DFT results

When AuGa (Pnma, #62) (crystal structure from r2SCAN, cell edges b, a, c in order of increasing length) is calculated with r²SCAN + Boltzmann transport with a constant relaxation time (remark: this method missed its lab check on Hall coefficients for a constant mean free path; so anisotropic that a polycrystal's value can lie far from the mean), the ordinary R_H at 295 K (H ∥ a, low-field limit, negative if electron-like) is 0.287 ×10⁻¹⁰ m³/C, the low-field ordinary Hall constant at 295 K for a field applied along the b direction (positive if hole-like) is -0.879 ×10⁻¹⁰ m³/C, the ordinary Hall coefficient R_0 in the low-field limit (T = 295 K, H ∥ c, negative for electrons) is -0.263 ×10⁻¹⁰ m³/C and the direction-averaged initial slope dρ_H/dB of the ordinary Hall resistivity at 295 K (negative if electron-like) is -0.285 ×10⁻¹⁰ m³/C.